Simulation summary

PBE0-D3(BJ)//ωB97X-D3(BJ) run on gas-phase dissociative electron attachment e⁻ + Sn(vinyl) → Sn + C2H3⁻ (remark: not checked against measurements; an atom's spin-orbit lowering may be too small) finished: minimum energy thermochemically required for the reaction at 0 K = 2.09 eV
ωB97M-V//ωB97X-D3(BJ) run on gas-phase electron-impact dissociative ionization TiF4(PH3) + e⁻ → PH3⁺ + TiF4 + 2e⁻ (remark: not checked against measurements) finished: minimum energy thermochemically required for the reaction at 0 K = 10.02 eV
r2SCAN-D4//ωB97X-D3(BJ) run on the gas-phase dissociative ionization e⁻ + AlF3(CO) → AlF3⁺ + CO + 2 e⁻ (remark: not checked against measurements) finished: minimum energy thermochemically required for the reaction at 0 K = 14.42 eV
r2SCAN-D4//ωB97X-D3(BJ) run on Cl atom elimination from TaHCl4 upon gas-phase electron capture to leave the TaHCl3⁻ anion (remark: not checked against measurements) finished: minimum energy thermochemically required for the reaction at 0 K = 2.55 eV
ωB97M-V//ωB97X-D3(BJ) run on gas-phase dissociative electron attachment e⁻ + ZrCl3(dmp) → ZrCl2(dmp) + Cl⁻, dmp: 3-dimethylaminopropyl (remark: not checked against measurements) finished: minimum energy thermochemically required for the reaction at 0 K = 1.32 eV
B2GP-PLYP-D3(BJ)//ωB97X-D3(BJ) run on gas-phase electron-impact dissociative ionization C4H2 + e⁻ → CH⁺ + CHCC + 2e⁻, parent molecule: butadiyne (remark: this method's mean absolute error is over its lab check's limit) finished: minimum energy thermochemically required for the reaction at 0 K = 19.67 eV
r2SCAN-D4//ωB97X-D3(BJ) run on PF3⁺ formation from gas-phase POF3 (e⁻ + POF3 → PF3⁺ + O + 2e⁻) (remark: not checked against measurements) finished: minimum energy thermochemically required for the reaction at 0 K = 16.70 eV
ωB97M-V//ωB97X-D3(BJ) run on SiHI2⁺ formation from gas-phase SiHFI2 (e⁻ + SiHFI2 → SiHI2⁺ + F + 2e⁻) (remark: not checked against measurements) finished: minimum energy thermochemically required for the reaction at 0 K = 13.68 eV
r2SCAN-D4//ωB97X-D3(BJ) run on gas-phase dissociative electron attachment e⁻ + GeH3Ph → GeH3 + Ph⁻ (remark: not checked against measurements) finished: minimum energy thermochemically required for the reaction at 0 K = 2.58 eV
PBE0-D3(BJ)//ωB97X-D3(BJ) run on gas-phase dissociative ionization e⁻ + Ir(dmae)2 → Ir(dmae) + dmae⁺ (rearranged) + 2 e⁻, dmae: 2-dimethylaminoethoxo (remark: not checked against measurements) finished: minimum energy thermochemically required for the reaction at 0 K = 10.64 eV
r2SCAN-D4//ωB97X-D3(BJ) run on gas-phase dissociative electron attachment e⁻ + Al(allyl) → Al⁻ + allyl (remark: not checked against measurements) finished: minimum energy thermochemically required for the reaction at 0 K = 1.97 eV
r2SCAN-D4//ωB97X-D3(BJ) run on gas-phase dissociative electron attachment e⁻ + WO2Me2 → W(O)Me2⁻ + O (remark: not checked against measurements) finished: minimum energy thermochemically required for the reaction at 0 K = 6.94 eV
r2SCAN-D4//ωB97X-D3(BJ) run on the gas-phase dissociative ionization e⁻ + ReO3Br → ReO2Br + O⁺ + 2 e⁻ (remark: not checked against measurements) finished: minimum energy thermochemically required for the reaction at 0 K = 20.11 eV
B2GP-PLYP-D3(BJ)//ωB97X-D3(BJ) run on dissociative ionization of gaseous NiO(OH) into Ni(OH) + O⁺ + 2 e⁻ by electron impact (remark: not checked against measurements; spin-contaminated; an electronic state is unsure) finished: minimum energy thermochemically required for the reaction at 0 K = 17.55 eV
r2SCAN-D4//ωB97X-D3(BJ) run on gas-phase dissociative electron attachment e⁻ + MoPhCl5 → MoCl5 + Ph⁻ (remark: not checked against measurements) finished: minimum energy thermochemically required for the reaction at 0 K = -0.04 eV
r2SCAN-D4//ωB97X-D3(BJ) run on gas-phase dissociative electron attachment e⁻ + SiCl2(OiPr) → SiCl(OiPr)⁻ + Cl (remark: not checked against measurements) finished: minimum energy thermochemically required for the reaction at 0 K = 2.42 eV